DFT results

r²SCAN run on a-InGaZnO4 at a low density of 5.24 g/cm³, O atom (bonded to 1 In, 2 Ga and 1 Zn; to 1 In, 1 Ga and 1 Zn without the defect; 3.38 Å from the defect) at an O vacancy (charge 0; the missing O was bonded to 1 In, 2 Ga and 1 Zn; nearest metals Zn at 1.7 Å, Ga at 1.8 Å, Ga at 1.9 Å, In at 2.5 Å and Zn at 3.7 Å) (remark: such values missed their lab check; a learned potential made the glass) finished: quadrupole coupling C_Q of ¹⁷O = -1.70 MHz, field-gradient asymmetry η = 0.36